First-principles data

At the HSE06 level, a Si dangling bond (backed by two Si and one O) with P in place of the Si near the interface of HfSiO4 on Si(001) (0.6 Å into the Si from interface 2, the lower (001) face of Si against HfSiO4) (remark: one site in one model; not checked against measurements) shows a passivation reaction energy (negative if exothermic) exchanging atoms with black P and Si (Fermi level at mid-gap of Si) of -0.44 eV.
At the r²SCAN level, a Si dangling bond (backed by one Ge, one O and one Si) with P in place of the Si near the interface of SiO2 on Si0.5Ge0.5(001) strained to Si (0.7 Å into the Si0.5Ge0.5 from interface 2) (remark: one site in one model; not checked against measurements) shows a passivation reaction energy (negative if exothermic) exchanging atoms with black P and Si (Fermi level at mid-gap of Si0.5Ge0.5) of -0.17 eV.